With PBEsol, we obtain for tetragonal TaAs2 [I4/mmm, #139] a θ_D from elastic constants of 373.4 K.

With PET-MAD-S 1.6 (machine-learned potential), we obtain for monoclinic Tl5In3C6 [Pm, #6] a θ_D from elastic constants of 262.7 K.

With PBEsol, we obtain for tetragonal BaSrCa2Sb2O [I4mm, #107] a θ_D from elastic constants of 269.5 K.

Calculations on cubic Np4S3O [Pm-3m, #221] with SevenNet-l3i5 (machine-learned potential) yield a θ_D from elastic constants of 232.4 K.

With PET-OMat-S (machine-learned potential), we obtain for monoclinic Ga3PAs2 [Pm, #6] a θ_D from elastic constants of 344.1 K.

Calculations on orthorhombic Ba3SrBi2S [Immm, #71] with PET-OMat-S (machine-learned potential) yield a θ_D from elastic constants of 159.2 K.

Calculations on Nb6Mo5Cu [Immm] with PBEsol yield a θ_D from elastic constants of 388.8 K.

Calculations on tetragonal IrNi [I4_1/amd, #141] with PBEsol yield a θ_D from elastic constants of 424.8 K.

Calculations on monoclinic PtAuAl2 [P2_1/c, #14] with PET-OMat-S (machine-learned potential) yield a θ_D from elastic constants of 235.8 K.

With PBEsol, we obtain for Na2Cd2AsP [P-4m2] a θ_D from elastic constants of 284.9 K.

Calculations on CeTi2O6 [P-31m] with PBEsol yield a θ_D from elastic constants of 497.1 K.

With HSE06, we obtain for Yb4H4Br3Cl [I4mm] a θ_D from elastic constants of 157.1 K.

Calculations on tetragonal Sc5IrIn4 [P4/mmm, #123] with r2SCAN yield a θ_D from elastic constants of 309.9 K.

Calculations on monoclinic MgCd3S2Te2 [Cm, #8] with PBEsol yield a θ_D from elastic constants of 192.2 K.

Calculations on Ca2SiTe2Se2 [Cmmm] with r2SCAN yield a θ_D from elastic constants of 243.9 K.

Calculations on orthorhombic Al3N2P [Cmc2_1, #36] with PBEsol yield a θ_D from elastic constants of 727.0 K.

Calculations on ScGaAl [Pnma] with PBEsol yield a θ_D from elastic constants of 440.2 K.

Calculations on tetragonal Co2Cu2Ag3Al [P4mm, #99] with MACE-MPA-0 (machine-learned potential) yield a θ_D from elastic constants of 311.9 K.

Calculations on monoclinic Ti3RhCo2Ir6 [P2/m, #10] with r2SCAN yield a θ_D from elastic constants of 447.6 K.

With PBEsol, we obtain for monoclinic V2W5 [C2/m, #12] a θ_D from elastic constants of 374.9 K.

With N12, we obtain for tetragonal SrCaCu2O4 [I4/mmm, #139] a θ_D from elastic constants of 513.6 K.

With PET-OMat-S (machine-learned potential), we obtain for ZnTa2O6 [C2] a θ_D from elastic constants of 367.8 K.

With PBEsol, we obtain for orthorhombic IrCo5Al6 [Cmmm, #65] a θ_D from elastic constants of 570.2 K.

Calculations on orthorhombic HfZrAs2S2 [Imm2, #44] with PBEsol yield a θ_D from elastic constants of 400.5 K.